Computed values

formula & symmetry & case & theory & net atomic charge of C from Bader analysis, defect charge state +6 [e] & net atomic charge of C from Bader analysis, defect charge state -2 [e] \\
\hline
Aurivillius-phase strontium bismuth tantalate & Cmc2$_1$, orthorhombic & carbon substituting for oxygen (CO), substitutional site 8b, coordination number 1 with Ta ligands, mean bond length at the site 1.89 Å & r2SCAN & 2.33 & -1.58 \\